First-principles data

We ran r²SCAN on a Ga atom (bonded to 5 O; 3.88 Å from the defect) at an O vacancy (charge +2; the missing O was bonded to 3 Ga; nearest metals Ga at 1.8 Å, Ga at 2.1 Å, Ga at 2.4 Å, Ga at 2.8 Å and Ga at 3.3 Å) in amorphous Ga2O3 (remark: not checked against measurements; a learned potential made the glass; the structure isn't a minimum in HSE06; includes a lasting rearrangement of the glass; without the cell's charged background, about 0.2 eV higher per unit of positive charge; with the core hole its sign may differ) and found that its initial-state Ga 1s core-level shift (CLS) from the mean Ga binding energy in the defect-free film is -0.10 eV and its Ga 1s binding energy shift in the initial-state approximation, relative to the same atom without the defect is -0.16 eV.

We ran r²SCAN on a Ga atom (bonded to 4 O; 3.79 Å from the defect) at interstitial H (charge -1; as a hydroxyl; nearest metals Ga at 2.5 Å, In at 2.7 Å, In at 2.8 Å, In at 3.0 Å and Ga at 3.0 Å) in amorphous indium gallium zinc oxide with an atomic ratio of In:Ga:Zn = 2:3:1 (remark: not checked against measurements; a learned potential made the glass; it may ionize in a larger cell; metals trap two of the electrons, and in HSE06 such forms are almost never as stable as charge +1; without the cell's charged background, about 0.2 eV higher per unit of positive charge; with the core hole its sign may differ) and found that its initial-state Ga 1s core-level shift (CLS) from the mean Ga binding energy in the defect-free film is 0.02 eV and its Ga 1s binding energy shift in the initial-state approximation, relative to the same atom without the defect is 0.00 eV.

When a Ga atom (bonded to 5 O; 3.71 Å from the defect) at interstitial H (charge -1; as a hydroxyl; nearest metals Ga at 2.3 Å, Ga at 2.8 Å, Ga at 2.8 Å, Ga at 2.8 Å and Ga at 3.2 Å) in amorphous In-Ga-O with In:Ga = 1:5 is calculated with r²SCAN (remark: not checked against measurements; a learned potential made the glass; the structure isn't a minimum in HSE06; metals trap two of the electrons, and in HSE06 such forms are almost never as stable as charge +1; without the cell's charged background, about 0.2 eV higher per unit of positive charge; with the core hole its sign may differ), the initial-state Ga 1s core-level shift (CLS) from the mean Ga binding energy in the defect-free film is -0.47 eV and the Ga 1s binding energy shift in the initial-state approximation, relative to the same atom without the defect is -0.12 eV.

When a Ga atom (bonded to 4 O; 3.48 Å from the defect) at an O vacancy holding one H (charge -1; as H on metal; the missing O was bonded to 1 In, 2 Ga and 1 Zn; nearest metals Ga at 1.8 Å, In at 1.9 Å, Ga at 2.3 Å, Zn at 2.3 Å and Ga at 3.5 Å) in amorphous indium gallium zinc oxide with an atomic ratio of In:Ga:Zn = 3:2:1 is calculated with r²SCAN (remark: not checked against measurements; a learned potential made the glass; metals trap two of the electrons, and in HSE06 such forms are almost never as stable as charge +1; without the cell's charged background, about 0.2 eV higher per unit of positive charge; with the core hole its sign may differ), the initial-state Ga 1s core-level shift (CLS) from the mean Ga binding energy in the defect-free film is -0.02 eV and the Ga 1s binding energy shift in the initial-state approximation, relative to the same atom without the defect is 0.00 eV.

We ran r²SCAN on a Ga atom (bonded to 5 O; 2.62 Å from the defect) at an O vacancy (charge +2; the missing O was bonded to 1 In and 2 Ga; nearest metals Ga at 2.1 Å, In at 2.1 Å, Ga at 2.2 Å, Ga at 2.6 Å and Ga at 3.4 Å) in amorphous In-Ga-O with In:Ga = 1:2 (remark: not checked against measurements; a learned potential made the glass; without the cell's charged background, about 0.2 eV higher per unit of positive charge; with the core hole its sign may differ) and found that its initial-state Ga 1s core-level shift (CLS) from the mean Ga binding energy in the defect-free film is 0.44 eV and its Ga 1s binding energy shift in the initial-state approximation, relative to the same atom without the defect is 0.15 eV.

We ran r²SCAN on a Ga atom (bonded to 4 O; 1.76 Å from the defect) at an O vacancy (charge +2; the missing O was bonded to 1 Ga and 3 Zn; nearest metals Ga at 1.8 Å, Zn at 2.2 Å, Zn at 2.3 Å, Zn at 2.3 Å and Zn at 3.1 Å) in amorphous Ga-Zn-O with Ga:Zn = 1:2 (remark: not checked against measurements; a learned potential made the glass; without the cell's charged background, about 0.2 eV higher per unit of positive charge; with the core hole its sign may differ) and found that its initial-state Ga 1s core-level shift (CLS) from the mean Ga binding energy in the defect-free film is -0.02 eV and its Ga 1s binding energy shift in the initial-state approximation, relative to the same atom without the defect is 0.65 eV.